First-principles data

We ran PET-OMat-S+D3(BJ) (machine-learned potential) on In3Sb3SeTe8 (Cm) (remark: without LO-TO splitting) and found that its highest phonon wavenumber at q = 0 (without LO–TO splitting) is 164 cm⁻¹.